First-principles data

| compound | system | theory | remark | work of adhesion (between the lower TaN and the upper Ir) [J/m²] |
|---|---|---|---|---|
| the N-terminated rock-salt TaN(111) / fcc Ir(111) junction | listed from the bottom up, matched at 3:4 surface cells, strained by up to 0.5%, each crystal's close-packed rows turned from the last one's by 30° | DFT (r2SCAN) | this method missed its lab check; an idealized interface; a layer is distorted or partly rebuilt; counted to the lower form of the bare face | 3.54 |